Computed values

| formula | symmetry | system | theory | remark | result | lab value |
|---|---|---|---|---|---|---|
| LaY2ScO6 | R3 | Zr substituting for Y (site 2 of 2), 1 in 6 | PBE | - | calculated largest energy gap near the Fermi level 3.783 eV; calculated energy of the lowest unoccupied state relative to the highest occupied state 0.399 eV | - |
| Hf2 O5 Rb2 | P4/mmm | neutral oxygen vacancy defect (Vac(O)) (6-fold site), supercell of 36 atoms | PBE | - | average outward displacement of the defect's nearest neighbors 0.020 Å; greatest distance moved by any host atom 0.061 Å | - |
| Ge4 Si1 Sn3 | P-43m | - | PBE | - | calculated density 5.050 g/cm³; ⟨d_NN⟩ 2.554 Å; a-axis lattice constant 6.054 Å; mean Si–neighbor distance (4 nearest neighbors) 2.484 Å; mean Sn–neighbor distance (4 nearest neighbors) 2.670 Å | - |
| SrIrP | P213 | - | PBEsol | - | density of states N(E) averaged over approximately E_F ± 0.4 eV 0.243 states/eV per atom | - |
| CoRuAl2 | P4/mmm | (110) surface, 4.1 Å film | PW91 | doubtful: it includes the strain energy of another functional's geometry | surface formation energy 2.39 J/m^2 | - |
| Al4 Cu1 | C2/m | (001)-oriented surface, film 17.8 angstroms in thickness | EAM (force field) | - | surface formation energy 0.98 J/m^2 | - |
| Cd3 Mg2 O6 Zn1 | C2/m | - | MACE-MPA-0 (machine-learned potential) | - | bulk modulus 137 GPa | - |
| WC-type MoN | - | (11-20)-oriented surface, film 10.1 angstroms in thickness | PBEsol | - | calculated bandgap energy 0.00 eV | bulk MoN (phase not stated): band gap 0 eV (a metal, no gap) |